Calculated properties

DD-PBE0 on HSE06 geometries predicts that silicon-site cobalt in 3C-SiC (F-43m) (3C polytype, charge -1, spin 2, about D2d symmetry, nucleus: Co with 4 C at 1.99 Å, part of the defect and with the most spin) (remark: not checked against measurements) has a ⁵⁹Co nuclear quadrupole coupling constant of 182 MHz.

r2SCAN meta-GGA gives diffusion of Cl along the coincidence interface between Ir(111) and Ti-terminated TiN(111) (domain-matched at 16:13 surface unit cells, 13.9° twist, TiN carrying strains of 0.8% and 0.8%) (remark: this method missed its lab check; an idealized interface) an excess energy of Cl on a substitutional site over the most favorable Cl configuration there of 0.73 eV, a substitutional chlorine–iridium vacancy pair energy relative to the most stable chlorine state there of 0.00 eV and an energy of the Cl interstitial/interstitialcy relative to the lowest-energy Cl configuration there of 2.45 eV.

PBE0-D3(BJ)/SMD//B3LYP-D4 with no outer waters predicts that the aqueous redox couple [WO2Cl2(OH)(H2O)]⁻/[WOCl2(OH)2(H2O)]⁻, written as [WO2Cl2(OH)(H2O)]⁻ + H⁺ + e⁻ ⇌ [WOCl2(OH)2(H2O)]⁻ (remark: the same calculation in ωB97M-V/SMD missed its lab check; the method's mean absolute error on like measurements is 0.38 V) has an E° vs SHE of -0.19 V.

rev-vdW-DF2 predicts that the elementary step SiH4(ads) + F(ads) → SiH3(ads) + HF(ads) on tetragonal WSi2(112) (Si termination) precovered with 16.9 F nm⁻² (1.24 nm² surface supercell) (remark: the layer has a lower arrangement that the search missed; the surface itself rearranges; the layer rearranges into a higher form than its reference, and a lower one may exist; may include a further rebuilding of the surface) has a Si-H separation at the saddle point for the dissociating bond of 1.95 angstrom, a transition-state H–F distance for the bond being formed of 1.19 angstrom, a rigid-slab imaginary frequency at the first-order saddle point, given as a positive number of 946 cm⁻¹, a q_ads(TS), net Bader charge of -0.20 e and a ZPE correction to Ea,fwd of -0.08 eV.